We ran r2SCAN+rVV10 on monoclinic Ge1 Pt1 Se4 (#12) and found that its rms vibrational amplitude of Se in the a direction at 298 K is 0.093 angstrom, its root-mean-square displacement of selenium atoms along b at 298 K is 0.082 angstrom and its √⟨u_c²⟩ of Se at 298 K is 0.082 angstrom. We ran r2SCAN+rVV10 on orthorhombic Fe2 Rb3 S4 (#62) and found that its rms vibrational amplitude of Rb in the a direction at 298 K is 0.141 angstrom, its root-mean-square displacement of rubidium atoms along b at 298 K is 0.152 angstrom, its √⟨u_c²⟩ of Rb at 298 K is 0.139 angstrom, its rms vibrational amplitude of Fe in the a direction at 298 K is 0.113 angstrom, its root-mean-square displacement of iron atoms along b at 298 K is 0.106 angstrom and its √⟨u_c²⟩ of Fe at 298 K is 0.115 angstrom. When CaSc2Se4 (P2/m) is calculated with r2SCAN+rVV10, the rms vibrational amplitude of Se in the a direction at 298 K is 0.088 angstrom, the root-mean-square displacement of selenium atoms along b at 298 K is 0.087 angstrom and the √⟨u_c²⟩ of Se at 298 K is 0.091 angstrom. When rhombohedral Mg1 Ni1 O2 (#166) is calculated with r2SCAN+U, the √⟨u_c²⟩ of Mg at 298 K is 0.066 angstrom, the 298 K rms displacement ⟨u_⊥c²⟩^(1/2) of magnesium atoms is 0.063 angstrom, the √⟨u_c²⟩ of Ni at 298 K is 0.059 angstrom, the 298 K rms displacement ⟨u_⊥c²⟩^(1/2) of nickel atoms is 0.059 angstrom, the √⟨u_c²⟩ of O at 298 K is 0.065 angstrom and the 298 K rms displacement ⟨u_⊥c²⟩^(1/2) of oxygen atoms is 0.064 angstrom. When monoclinic potassium yttrium double tungstate is calculated with r2SCAN, the rms vibrational amplitude of W in the a direction at 298 K is 0.068 angstrom, the root-mean-square displacement of tungsten atoms along b at 298 K is 0.066 angstrom, the √⟨u_c²⟩ of W at 298 K is 0.066 angstrom, the rms vibrational amplitude of O in the a direction at 298 K is 0.094 angstrom, the root-mean-square displacement of oxygen atoms along b at 298 K is 0.090 angstrom and the √⟨u_c²⟩ of O at 298 K is 0.091 angstrom. We ran r2SCAN on orthorhombic calcium magnesium dioxide (#59) and found that its rms vibrational amplitude of O in the a direction at 298 K is 0.072 angstrom, its root-mean-square displacement of oxygen atoms along b at 298 K is 0.084 angstrom and its √⟨u_c²⟩ of O at 298 K is 0.070 angstrom. We ran r2SCAN+rVV10 on monoclinic As4 Ba2 Ca1 In2 (#12) and found that its rms vibrational amplitude of In in the a direction at 298 K is 0.108 angstrom, its root-mean-square displacement of indium atoms along b at 298 K is 0.099 angstrom, its √⟨u_c²⟩ of In at 298 K is 0.119 angstrom, its rms vibrational amplitude of As in the a direction at 298 K is 0.111 angstrom, its root-mean-square displacement of arsenic atoms along b at 298 K is 0.099 angstrom and its √⟨u_c²⟩ of As at 298 K is 0.106 angstrom. We ran r2SCAN on orthorhombic Ba1 In2 (#74) and found that its rms vibrational amplitude of Ba in the a direction at 298 K is 0.114 angstrom, its root-mean-square displacement of barium atoms along b at 298 K is 0.112 angstrom, its √⟨u_c²⟩ of Ba at 298 K is 0.122 angstrom, its rms vibrational amplitude of In in the a direction at 298 K is 0.105 angstrom, its root-mean-square displacement of indium atoms along b at 298 K is 0.116 angstrom and its √⟨u_c²⟩ of In at 298 K is 0.106 angstrom.